{"formula": "cubic ordered Mg₀.₂₅Zn₀.₇₅Se", "sg": "P4̄3m, No. 215", "case": "Si interstitial, atomically ordered alloy", "xc": "r2SCAN with HSE06 band edges", "remark": "a lower state may be missing; the host's gap may be too narrow", "(+2/+1) defect level above the top of the valence band [eV]": 1.37, "(+2/+1) defect level below the bottom of the conduction band [eV]": 1.27, "(+1/0) defect level above the top of the valence band [eV]": 1.62, "(+1/0) defect level below the bottom of the conduction band [eV]": 1.02}
{"formula": "the aqueous cleavage of the Si-N bond of Si(NHSiH3)(OH)2-NHSiH3 (a cluster model of silicon nitride) by acid hydrolysis with H3O⁺", "case": "3 further explicit waters, etchant at 1 mol/L, associative path", "xc": "ωB97M-V/SMD//B3LYP-D4", "remark": "this method missed its lab check", "G_rel of the 1st TS (forming Si–O bond, 25 °C, zero at separated reactants) [kJ/mol]": 43.1, "Int3 adduct free energy vs. free reactants (25 °C) [kJ/mol]": 46.5, "G_rel of the 4th intermediate (adduct, 25 °C, separated reactants as reference) [kJ/mol]": -6.7}
{"formula": "Mn/TiC(100) (single adatom, bare surface)", "xc": "transition-state theory on r2SCAN+rVV10", "remark": "this method missed its lab check on barriers; functionals disagree on its spin", "site-to-site jump frequency per path along the easiest direction at 25 °C [s⁻¹]": 2.9e+07, "site-to-site jump frequency per path along the easiest direction at 100 °C [s⁻¹]": 2.4e+08, "site-to-site jump frequency per path along the easiest direction at 250 °C [s⁻¹]": 2.7e+09, "site-to-site jump frequency per path along the easiest direction at 400 °C [s⁻¹]": 1e+10}
{"formula": "Si₃H₈* → SiH₃SiH₂SiH₂* + H* on Si-precovered Co/Si-terminated CoSi(100) (13.7 Si/nm²)", "case": "surface cell area 1.17 nm²", "xc": "harmonic transition-state theory on optB88-vdW//rev-vdW-DF2", "remark": "the same calculation in rev-vdW-DF2 missed its lab check on clean surfaces' barriers", "base-10 logarithm of the forward reaction rate constant in s⁻¹ at 200 °C": 4.4, "base-10 logarithm of the forward reaction rate constant in s⁻¹ at 300 °C": 5.7, "base-10 logarithm of the forward reaction rate constant in s⁻¹ at 400 °C": 6.6, "log10 of the backward rate constant in site⁻¹ s⁻¹ at 300 °C and unit coverages": -2.6, "log10 of the reactive sticking coefficient at 300 °C": -5.2}
{"formula": "monoclinic ZrO2", "sg": "P21/c", "case": "Sr on Zr's site next to a vacancy of O, charge -2, on the O site with 3 Zr at 2.05 to 2.16 Å, atom: Zr with 6 O at 2.09 to 2.38 Å, 2.0 Å from the defect", "xc": "r²SCAN", "remark": "the vacancy's electrons may be shared out unevenly", "ground-state Bader charge of Zr [e]": 2.02, "shift in the QTAIM atomic charge of Zr from its value in the defect-free crystal [e]": -0.64}
{"formula": "low quartz (silica)", "case": "H interstitial adjacent to a P-for-Si substitution, net spin moment: 0 μB for charge 0, 1 μB for charge -1", "xc": "DD-r2SCAN", "remark": "one charge is never the lowest (negative U)", "mass-weighted atomic displacement between the relaxed 0 and -1 charge states [amu^½ Å]": 5.87, "maximum ionic displacement between the 0 and -1 charge states [Å]": 0.68}
{"formula": "a-InZnO (In:Zn = 1:5)", "case": "O atom (bonded to 4 Zn; 3.03 Å from the defect) at interstitial H (charge +1; as a hydroxyl; nearest metals Zn at 2.2 Å, Zn at 2.3 Å, Zn at 2.5 Å, Zn at 2.8 Å and Zn at 2.9 Å)", "xc": "r²SCAN", "remark": "not checked against measurements; a learned potential made the glass; without the cell's charged background, about 0.2 eV higher per unit of positive charge; with the core hole its sign may differ", "O 1s binding energy shift without final-state effects, relative to the O average in the defect-free film [eV]": 0.09, "initial-state ΔBE(O 1s) vs. the same atom without the defect [eV]": 0.49}
{"formula": "hexagonal MoP (molybdenum phosphide)", "sg": "P6̄m2, No. 187", "case": "unsupported 1.13-nm-thick nanosheet with (112̄0) faces, made, slab of 7 atomic layers, ordered O adlayer (5.6 atoms/nm²) on the top surface, 300 K, transport along [0001], projected onto atomic spheres", "xc": "r²SCAN", "remark": "magnetic here, unlike the bulk, perhaps spuriously; functionals differ widely on its moments", "fraction of the ballistic conductance carried by the adsorbed O atoms [%]": 1.0, "fraction of the ballistic conductance carried by layer 1 from the top (Mo/P) [%]": 12.3, "fraction of the ballistic conductance carried by layer 2 from the top (Mo/P) [%]": 14.3, "fraction of the ballistic conductance carried by layer 3 from the top (Mo/P) [%]": 14.1, "fraction of the ballistic conductance carried by layer 4 from the top (Mo/P) [%]": 14.6, "fraction of the ballistic conductance carried by layer 5 from the top (Mo/P) [%]": 12.3}
{"formula": "freestanding ZrO₂ membrane with (001) faces and 6 cation layers, derived from the monoclinic P21/c polymorph", "case": "2 × 1 lateral supercell, no passivation, La_Zr ×2 and V_O ×1 per 54 Å² cell, dopants in the outermost cation plane", "xc": "one-shot HSE06 on r2SCAN+rVV10 orbitals and geometries", "remark": "not checked against measurements; includes a lasting rearrangement of the host; the k-mesh can miss a band edge", "ionization energy of the surface near the dopants [eV]": 6.73, "IP (far surface) [eV]": 8.84, "χ (dopant-side surface) [eV]": 1.26, "E_vac − E_CBM at the far surface [eV]": 3.37, "calculated E_g (counting any surface states) [eV]": 5.47}
{"formula": "Sb_Cu in a-Cu₅₀Ta₅₀", "case": "averaged over sites", "xc": "r²SCAN", "remark": "not checked against measurements; a learned potential made the glass; only 1 site gave a value; sites were chosen for an easy hop of the host's atom", "E_b(solute–V_Cu), neighbouring pair, positive for attraction [eV]": 0.17, "ΔE‡ for the hop into a neighboring Cu vacancy [eV]": 1.13}
{"formula": "bixbyite In₂O₃(111) with a bridging hydroxyl coverage of 3.4 OH/nm²", "case": "reaction O-SnI3* + H2O → O-SnI2(OH)* + HI (co-reactant's ligand exchange; following O-H* + SnI4 → O-SnI3* + HI; the grafted Sn is bonded to one O and one OH of the surface), 1.78 nm² surface cell", "xc": "transition-state theory on HSE06-D3(BJ)//r2SCAN+rVV10", "remark": "r2SCAN+rVV10 missed its lab check on barriers; a higher saddle may lie on the way; a lower path may exist; the barrier may be largely the molecule's release from another site; the products lie above the transition state", "log10(k/s⁻¹) from the adsorbed state at 400 °C": 2.2}
{"formula": "hexagonal GaN (gallium nitride)", "sg": "P6₃mc, No. 186", "case": "Cu_Ga at the perfect basal screw dislocation, Burgers vector 1/3⟨11-20⟩, line along ⟨11-20⟩, core structure: shuffle set, in the middle of a six-membered ring, one defect per 12.7 Å of line", "xc": "r²SCAN", "nearest-neighbor distance of Cu in bulk, q = -1 [Å]": 1.96, "q_Löwdin(Cu), bulk, defect charge -1 [e]": 1.22, "Hirshfeld moment on the Cu atom in the bulk crystal (q = -1) [Bohr magnetons]": 0.61}
{"formula": "CaTiO₃ (perovskite, 8 f.u. cell, 1 Zn in place of Ti, 2 La in place of Ca)", "case": "lowest-energy configuration found, zero stress, space group P1, pseudocubic axes a ≤ b ≤ c, single-domain response at 0 K and constant strain", "xc": "GGA-PBEsol", "remark": "the same calculation in r2SCAN+rVV10 missed its lab check; the perovskite cell's tilts and polarity may come from its cation order; the cell is polar, so this may be a frozen ferroelectric's response; r2SCAN+rVV10 overestimates undoped CaTiO3's permittivity", "mean static relative permittivity": 123, "static ε_r (E ∥ a)": 208, "zero-frequency dielectric constant for E ∥ b": 88.2, "static ε_r along c": 72.8}
{"formula": "second intermediate in the aqueous cleavage of the W-O bond of WO2(OH)-OWO2OH (a cluster model of WO3) by acetic acid", "case": "3 further explicit waters, etchant at 1 mol/L, a path on which the metal first binds the new group; at this point: with the bond whole and a new group other than water on the metal", "xc": "ωB97M-V/SMD//B3LYP-D4", "W(central)–O(leaving) Wiberg index": 0.23}
{"formula": "C-type scandium oxide", "case": "Zr-for-Sc substitution adjacent to a Zr-for-Sc substitution, most stable geometry for each charge state", "xc": "r²SCAN", "remark": "not checked against measurements", "minimum principal component of the elastic dipole tensor for q = 0 (positive = expansive) [eV]": 5.3, "median of the three elastic dipole tensor eigenvalues for the defect with charge 0 (positive when the crystal tends to expand) [eV]": 6.8, "elastic dipole tensor, max. principal value (q = 0, > 0 for expansion) [eV]": 9.3}
{"formula": "Si–O bond scission by water in the low-k SiOCH cluster model Si(CH₃)(OH)₂–OH under aqueous conditions", "case": "alternative associative route rather than the lowest found, in neat water with 3 additional explicit waters", "xc": "LC-ωPBE-D3(BJ)/SMD//B3LYP-D4", "remark": "this method missed its lab check", "overall free-energy barrier ΔG‡ (25 °C, largest climb from the reactants or any earlier minimum) [kJ/mol]": 116.1}